- O at the Σ5 (310)[001] symmetric tilt grain boundary in fcc Au, most stable site, one solute atom per 0.54 nm²: r2SCAN meta-GGA shortest O-Au distance from the solute 2.16 Å, Bader charge of the O solute -0.86 e, Voronoi volume of the O solute 15.0 Å³